First-principles data

Calculations on monoclinic SnPb3F4Br4 (Cm, #8) (ε_[010] = -1.6%, uniaxial) with rVV10 yield an energy relative to the unstrained cell of 1.138 meV/atom and a uniaxial stress, positive in tension of -0.865 GPa.
With r²SCAN+D4, we obtain for rhombohedral CaHOF (R3m, #160) ((0001)-plane biaxial strain: +1.6%, cell clamped out of plane) an energy relative to the unstrained cell of 3.045 meV/atom and a mean in-plane stress, positive in tension of 2.184 GPa.
With PET-OMAD-S (machine-learned potential), we obtain for orthorhombic Sn2GePb5 (Cmm2, #35) ((001) in-plane biaxial strain of +1%) an energy relative to the unstrained cell of 0.764 meV/atom and a mean in-plane stress, positive in tension of 0.323 GPa.
Calculations on CuAu-ordered copper indium sulfide (P-4m2, #115) ((100) in-plane biaxial strain of +3%) with PBEsol yield an energy relative to the unstrained cell of 14.75 meV/atom and a mean in-plane stress, positive in tension of 3.734 GPa.
Calculations on tetragonal InGa2N3 (I-4m2, #119) (ε_[001] = +3%, uniaxial) with GFN1-xTB (tight binding) yield an energy relative to the unstrained cell of 3.180 meV/atom and a uniaxial stress, positive in tension of 2.433 GPa.
Calculations on orthorhombic VPd (Pmma, #51) (ε_[100] = +0.75%, uniaxial) with MACE-MPA-0 (machine-learned potential) yield an energy relative to the unstrained cell of 0.529 meV/atom and a uniaxial stress, positive in tension of 1.572 GPa.
Calculations on zincblende gallium antimonide (F-43m, #216) (shear strain of +3.6% between the [001] and [110] directions) with r2SCAN yield an energy relative to the unstrained cell of 5.065 meV/atom and a shear stress of 1.562 GPa.
With PET-OMAD-S (machine-learned potential), we obtain for Ta2AlC MAX phase ((10-10) in-plane biaxial strain of -1.2%) an energy relative to the unstrained cell of 5.046 meV/atom and a mean in-plane stress, positive in tension of -4.827 GPa.
Calculations on tetragonal TiMoCu (P4/nmm, #129) ((100) in-plane biaxial strain of +1.5%) with EAM (force field) yield an energy relative to the unstrained cell of 4.104 meV/atom and a mean in-plane stress, positive in tension of 2.802 GPa.
With HSE06, we obtain for trigonal Ga2Al2AsSb3 (P3m1, #156) ((11-20)-plane biaxial strain: +2%, cell clamped out of plane) an energy relative to the unstrained cell of 9.417 meV/atom and a mean in-plane stress, positive in tension of 2.607 GPa.
With GFN1-xTB (tight binding), we obtain for rhombohedral Bi3SbSe2Te4 (R3m, #160) (+1.5% strain along the [1-100] axis, no transverse cell relaxation) an energy relative to the unstrained cell of 1.395 meV/atom and a uniaxial stress, positive in tension of 1.019 GPa.
Calculations on cubic boron nitride (F-43m, #216) (ε_[111] = +2.4%, uniaxial) with r2SCAN yield an energy relative to the unstrained cell of 9.721 meV/atom and a uniaxial stress, positive in tension of 22.11 GPa.
Calculations on SrRuO3 (I4/mcm) (+2% uniaxial strain along [001]) with MACE-MPA-0 (machine-learned potential) yield an energy relative to the unstrained cell of 1.889 meV/atom and a uniaxial stress, positive in tension of 2.341 GPa.
Calculations on BaScGeF (P4/nmm) (-1% biaxial strain in the (110) plane) with WC yield an energy relative to the unstrained cell of 1.455 meV/atom and a mean in-plane stress, positive in tension of -0.851 GPa.
With r2SCAN, we obtain for monoclinic Ca6Se3O2 (C2/m, #12) ((001) in-plane biaxial strain of +1%) an energy relative to the unstrained cell of 1.662 meV/atom and a mean in-plane stress, positive in tension of 1.162 GPa.
Calculations on BaAuSn (P63/mmc) (+1.5% biaxial strain in the (11-20) plane) with PET-MAD-S 1.6 (machine-learned potential) yield an energy relative to the unstrained cell of 3.055 meV/atom and a mean in-plane stress, positive in tension of 0.964 GPa.
With GFN1-xTB (tight binding), we obtain for beta-silicon nitride (shear strain of +2.25% between the [0001] and [1-100] directions) an energy relative to the unstrained cell of 1.281 meV/atom and a shear stress of 1.608 GPa.
Calculations on trigonal K2CuIrH6 (P-3m1, #164) ((0001)-plane biaxial strain: +1%, cell clamped out of plane) with PBEsol+SOC yield an energy relative to the unstrained cell of 0.446 meV/atom and a mean in-plane stress, positive in tension of 0.513 GPa.
Calculations on tetragonal Al5P4As (I-4m2, #119) (ε_[100] = -1.2%, uniaxial) with PBEsol yield an energy relative to the unstrained cell of 1.172 meV/atom and a uniaxial stress, positive in tension of -1.463 GPa.
With SCAN, we obtain for cubic calcium fluoride (shear strain of +1.12% between the [110] and [001] directions) an energy relative to the unstrained cell of 0.188 meV/atom and a shear stress of 0.405 GPa.
With vdW-DF3-opt2, we obtain for cubic Cs2NaIrCl6 (Fm-3m, #225) (ε_[110] = +0.8%, uniaxial) an energy relative to the unstrained cell of 0.176 meV/atom and a uniaxial stress, positive in tension of 0.285 GPa.
Calculations on cubic Ba3SrO4 (Pm-3m, #221) (shear strain of +4.5% between the [110] and [001] directions) with optB88-vdW yield an energy relative to the unstrained cell of 5.228 meV/atom and a shear stress of 1.806 GPa.
With PET-MAD-S 1.6 (machine-learned potential), we obtain for monoclinic Sc3AlN4 (C2/m, #12) ((001) in-plane biaxial strain of +1.5%) an energy relative to the unstrained cell of 6.646 meV/atom and a mean in-plane stress, positive in tension of 6.489 GPa.
With PBEsol, we obtain for orthorhombic ScZnRhO4 (Imma, #74) ((100)-plane biaxial strain: +1.5%, cell clamped out of plane) an energy relative to the unstrained cell of 5.707 meV/atom and a mean in-plane stress, positive in tension of 5.287 GPa.
With GFN1-xTB (tight binding), we obtain for zincblende aluminum phosphide (F-43m, #216) (+3.6% strain along the [111] axis, no transverse cell relaxation) an energy relative to the unstrained cell of 10.90 meV/atom and a uniaxial stress, positive in tension of 4.397 GPa.
Calculations on tetragonal Al3As2Sb (I-4m2, #119) ((110) in-plane biaxial strain of +1.5%) with PBEsol yield an energy relative to the unstrained cell of 3.269 meV/atom and a mean in-plane stress, positive in tension of 1.394 GPa.
Calculations on trigonal GaAl3As3Sb (P3m1, #156) ((0001) in-plane biaxial strain of +2.4%) with MS2 yield an energy relative to the unstrained cell of 13.05 meV/atom and a mean in-plane stress, positive in tension of 3.464 GPa.
With rVV10, we obtain for monoclinic AuPS2 (Cm, #8) (ε_[001] = +0.8%, uniaxial) an energy relative to the unstrained cell of 0.211 meV/atom and a uniaxial stress, positive in tension of 0.376 GPa.
With r2SCAN, we obtain for tetragonal Au2Cu2SnSb (I4mm, #107) ((001) in-plane biaxial strain of +1%) (remark: doubtful) an energy relative to the unstrained cell of 0.922 meV/atom.
With PBEsol, we obtain for monoclinic Ag2B2SeTe3 (C2, #5) ((001)-plane biaxial strain: +3%, cell clamped out of plane) an energy relative to the unstrained cell of 15.86 meV/atom and a mean in-plane stress, positive in tension of 3.683 GPa.
With SCAN+rVV10, we obtain for hexagonal YSH (P63/mmc, #194) ((11-20) in-plane biaxial strain of +2%) an energy relative to the unstrained cell of 6.721 meV/atom and a mean in-plane stress, positive in tension of 4.037 GPa.
Calculations on orthorhombic BaHgSe2 (Amm2, #38) (ε_[100] = +1%, uniaxial) with r²SCAN+D3(BJ)+SOC yield an energy relative to the unstrained cell of 0.502 meV/atom and a uniaxial stress, positive in tension of 0.518 GPa.